CuGePSe (space group R3m, no. 160) | revTPSS | electronic DOS in a window of about ±0.2 eV centered on the Fermi energy 0.160 states/eV per atom | mean carrier speed at the Fermi energy 3.976 10⁵ m/s
Ca6PtAg (space group Amm2, no. 38), uniaxial [010] strain of +2.25%, laterally clamped | HSE12+SOC | electronic DOS in a window of about ±0.2 eV centered on the Fermi energy 0.541 states/eV per atom | E_strain 2.381 meV per atom | uniaxial normal stress (compression negative) 0.967 GPa
TiNbO4 (space group I-4m2, no. 119), +1% [001] uniaxial strain | r2SCAN | electronic DOS in a window of about ±0.2 eV centered on the Fermi energy 0.417 states/eV per atom | spin polarization around the Fermi energy 76.53 % | highest spin magnetic moment among all atomic sites 0.440 μ_B | E_strain 0.483 meV per atom | uniaxial normal stress (compression negative) 1.124 GPa
LaPt4Al3 (space group R-3m, no. 166) | HISS | electronic DOS in a window of about ±0.2 eV centered on the Fermi energy 0.231 states/eV per atom
Ca2Au2CoNiP4 (space group C222, no. 21) | PBEsol (remark: doubtful: the cell isn't fully relaxed) | electronic DOS in a window of about ±0.2 eV centered on the Fermi energy 0.502 states/eV per atom | highest spin magnetic moment among all atomic sites 0.000 μ_B
Ti3In2Al (space group P4/mmm), on the lattice of Sc3In2Al | HSEsol | electronic DOS in a window of about ±0.2 eV centered on the Fermi energy 0.581 states/eV per atom
Cu2NiSnS4 (space group I-4, no. 82) | r2SCAN | electronic DOS in a window of about ±0.2 eV centered on the Fermi energy 0.452 states/eV per atom | spin polarization around the Fermi energy -68.30 % | highest spin magnetic moment among all atomic sites 1.124 μ_B
ordered Hf0.5Zr0.5SeTe (space group P2/m, no. 10) | BEEF-vdW | electronic DOS in a window of about ±0.2 eV centered on the Fermi energy 0.162 states/eV per atom
TaWSe3Te (space group P3m1, no. 156), sheared by +4.5% between the [0001] and [1-100] axes | r2SCAN+D3(BJ) | electronic DOS in a window of about ±0.2 eV centered on the Fermi energy 0.488 states/eV per atom | E_strain 1.531 meV per atom | shearing stress 0.348 GPa
WTa2Pt (space group P4/mmm, no. 123), in the unit cell of WMo2Pt | r2SCAN | electronic DOS in a window of about ±0.2 eV centered on the Fermi energy 1.039 states/eV per atom
ZrC (space group P6/mmm) | HSE06 | electronic DOS in a window of about ±0.2 eV centered on the Fermi energy 0.375 states/eV per atom
ordered Ta0.75Nb0.25As0.25Sb0.75 (space group Cm, no. 8) | r2SCAN | electronic DOS in a window of about ±0.2 eV centered on the Fermi energy 0.229 states/eV per atom
TaAl (space group I41/amd) | MS2 | electronic DOS in a window of about ±0.2 eV centered on the Fermi energy 0.583 states/eV per atom | mean carrier speed at the Fermi energy 4.948 10⁵ m/s
Y3Al (space group Pm-3m, no. 221) | HSE06 | electronic DOS in a window of about ±0.2 eV centered on the Fermi energy 0.909 states/eV per atom | mean carrier speed at the Fermi energy 4.005 10⁵ m/s
ordered In0.5Ga0.5Te (space group P4/mmm, no. 123) | PBEsol | electronic DOS in a window of about ±0.2 eV centered on the Fermi energy 0.452 states/eV per atom | mean carrier speed at the Fermi energy 7.882 10⁵ m/s | direction-averaged ωp 6.105 eV | Drude ħω_p (ab-plane component) 6.066 eV | ωp ∥ c 6.183 eV | directionally averaged resistivity–mean free path product 12.97 10⁻¹⁶ Ω m²
Cu2In (space group Cmcm, no. 63) | r2SCAN | electronic DOS in a window of about ±0.2 eV centered on the Fermi energy 0.266 states/eV per atom | direction-averaged ωp 7.864 eV | directionally averaged resistivity–mean free path product 9.501 10⁻¹⁶ Ω m²